Q: What does scalar-relativistic Hartree-Fock give for a free pair of neutral oxygen and niobium atoms (lowest electronic state found, spin-unrestricted) (remark: unlike r2SCAN's)?
A: The net number of unpaired electrons at 0.7 Å is 3.